Computed values

a collision-limit estimate on r²SCAN-D4//PBE0-D3(BJ) gives the gas-phase reaction SiF3(O2CH) → SiF3 + O2CH (remark: not checked against measurements) an upper bound on log10(k∞/s⁻¹) at 200 °C of -33.1, an upper bound on log10(k∞/s⁻¹) at 300 °C of -24.0 and an upper bound on log10(k∞/s⁻¹) at 400 °C of -17.6.
a collision-limit estimate on PBE0-D3(BJ) gives the gas-phase reaction In(OH)3 → In(OH)2 + OH (remark: not checked against measurements) an upper bound on log10(k∞/s⁻¹) at 200 °C of -18.2, an upper bound on log10(k∞/s⁻¹) at 300 °C of -11.9 and an upper bound on log10(k∞/s⁻¹) at 400 °C of -7.5.
a collision-limit estimate on ωB97M-V//PBE0-D3(BJ) gives the gas-phase reaction HfH3 → HfH2 + H (remark: not checked against measurements; spin-contaminated) an upper bound on log10(k∞/s⁻¹) at 200 °C of -18.4, an upper bound on log10(k∞/s⁻¹) at 300 °C of -12.4 and an upper bound on log10(k∞/s⁻¹) at 400 °C of -8.2.
a collision-limit estimate on r²SCAN-D4//PBE0-D3(BJ) predicts that the gas-phase reaction Hf(NMe2)3(iPr-amd) → Hf(NMe2)3 + iPr-amd (iPr-amd: N,N'-diisopropylacetamidinato) (remark: not checked against measurements) has an upper bound on log10(k∞/s⁻¹) at 200 °C of -27.8, an upper bound on log10(k∞/s⁻¹) at 300 °C of -19.3 and an upper bound on log10(k∞/s⁻¹) at 400 °C of -13.2.
a collision-limit estimate on ωB97M-V//PBE0-D3(BJ) predicts that the gas-phase reaction BCl3(NHMe2) → BCl3 + HNMe2 (remark: not checked against measurements) has an upper bound on log10(k∞/s⁻¹) at 200 °C of 4.1, an upper bound on log10(k∞/s⁻¹) at 300 °C of 6.6 and an upper bound on log10(k∞/s⁻¹) at 400 °C of 8.4.
a collision-limit estimate on CCSD(T)//PBE0-D3(BJ) gives the gas-phase reaction SBr → S + Br (remark: not checked against measurements) an upper bound on log10(k∞/s⁻¹) at 200 °C of -10.3, an upper bound on log10(k∞/s⁻¹) at 300 °C of -5.9 and an upper bound on log10(k∞/s⁻¹) at 400 °C of -2.8.
a collision-limit estimate on ωB97M(2)//PBE0-D3(BJ) gives the gas-phase reaction SiH3(nBu) → SiH3 + nBu (remark: not checked against measurements) an upper bound on log10(k∞/s⁻¹) at 200 °C of -20.7, an upper bound on log10(k∞/s⁻¹) at 300 °C of -13.7 and an upper bound on log10(k∞/s⁻¹) at 400 °C of -8.8.
a collision-limit estimate on ωB97M(2)//PBE0-D3(BJ) predicts that the gas-phase reaction Zn(NHtBu)2 → Zn(NHtBu) + NHtBu (remark: not checked against measurements) has an upper bound on log10(k∞/s⁻¹) at 200 °C of -17.3, an upper bound on log10(k∞/s⁻¹) at 300 °C of -10.7 and an upper bound on log10(k∞/s⁻¹) at 400 °C of -6.0.
a collision-limit estimate on r²SCAN-D4//PBE0-D3(BJ) predicts that the gas-phase reaction PH2(NHtBu) → PH2 + NHtBu (remark: not checked against measurements) has an upper bound on log10(k∞/s⁻¹) at 200 °C of -11.2, an upper bound on log10(k∞/s⁻¹) at 300 °C of -5.9 and an upper bound on log10(k∞/s⁻¹) at 400 °C of -2.2.
a collision-limit estimate on ωB97M(2)//PBE0-D3(BJ) predicts that the gas-phase reaction Cd(NEtMe)2 → Cd(NEtMe) + NEtMe (remark: not checked against measurements) has an upper bound on log10(k∞/s⁻¹) at 200 °C of -5.6, an upper bound on log10(k∞/s⁻¹) at 300 °C of -1.1 and an upper bound on log10(k∞/s⁻¹) at 400 °C of 2.1.
a collision-limit estimate on PBE0-D3(BJ) predicts that the gas-phase reaction OsO2 → OsO + O (remark: not checked against measurements; spin-orbit coupling is treated only roughly; a ground state's spin is unsure) has an upper bound on log10(k∞/s⁻¹) at 200 °C of -50.1, an upper bound on log10(k∞/s⁻¹) at 300 °C of -38.5 and an upper bound on log10(k∞/s⁻¹) at 400 °C of -30.4.
a collision-limit estimate on PBE0-D3(BJ) predicts that the gas-phase reaction Zr(NMe2)(OiPr)3 → Zr(OiPr)3 + NMe2 (remark: not checked against measurements) has an upper bound on log10(k∞/s⁻¹) at 200 °C of -17.3, an upper bound on log10(k∞/s⁻¹) at 300 °C of -10.6 and an upper bound on log10(k∞/s⁻¹) at 400 °C of -6.0.
a collision-limit estimate on ωB97M(2)//PBE0-D3(BJ) gives the gas-phase reaction Zr(NEtMe)(OMe)3 → Zr(OMe)3 + NEtMe (remark: not checked against measurements) an upper bound on log10(k∞/s⁻¹) at 200 °C of -18.8, an upper bound on log10(k∞/s⁻¹) at 300 °C of -11.9 and an upper bound on log10(k∞/s⁻¹) at 400 °C of -7.1.
a collision-limit estimate on ωB97M(2)//PBE0-D3(BJ) predicts that the gas-phase reaction SCl2 → SCl + Cl (remark: not checked against measurements) has an upper bound on log10(k∞/s⁻¹) at 200 °C of -11.5, an upper bound on log10(k∞/s⁻¹) at 300 °C of -6.7 and an upper bound on log10(k∞/s⁻¹) at 400 °C of -3.3.
a collision-limit estimate on r²SCAN-D4//PBE0-D3(BJ) predicts that the gas-phase reaction TeMe(OH) → TeMe + OH (remark: not checked against measurements; spin-orbit coupling is treated only roughly) has an upper bound on log10(k∞/s⁻¹) at 200 °C of -10.9, an upper bound on log10(k∞/s⁻¹) at 300 °C of -6.1 and an upper bound on log10(k∞/s⁻¹) at 400 °C of -2.7.
a collision-limit estimate on PBE0-D3(BJ) gives the gas-phase reaction [AlMe2(NMe2)]2 → 2 AlMe2(NMe2) (remark: not checked against measurements) an upper bound on log10(k∞/s⁻¹) at 200 °C of -4.3, an upper bound on log10(k∞/s⁻¹) at 300 °C of -0.1 and an upper bound on log10(k∞/s⁻¹) at 400 °C of 2.8.